Simulation summary

[HSEsol] K2CuAuCl6 [C2/m]: energy of formation = -1.14 eV per atom
[r²SCAN] BaBeSi2O6 [Cc]: energy of formation = -3.05 eV per atom
[HSE06+D3] CuMoI4 [Pmc21]: density = 5.90 g/cm³
[PBEsol] Sr4MnO5 [R-3m], bands: pbesol: width W of the frontier d bands = 2.38 eV, strongest hopping in the frontier d bands = 0.323 eV, spread of the frontier d orbitals' levels = 0.79 eV
[r²SCAN] Mn4Pd5Sn4 [P-4m2] (remark: the magnetic order is undecided): net moment = 1.31 μB per atom
[r²SCAN] SrO [P63/mmc]: density = 5.04 g/cm³, energy above competing phases = 48 meV/atom, cohesive energy = 5.25 eV/atom [observed: SrO (Fm-3m): cohesive energy = 5.2 eV per atom (atomization enthalpy at 298 K, from measured heats, thermochemical cycle); SrO (rock-salt, Fm-3m): density = 5.1 g/cm³]
[r²SCAN+rVV10] KAg2NbS4 [Pma2]: volume = 28.2 Å³ per atom
[r²SCAN] NaCuNi2O6 [C2/m], no spin: volume = 11.1 Å³ per atom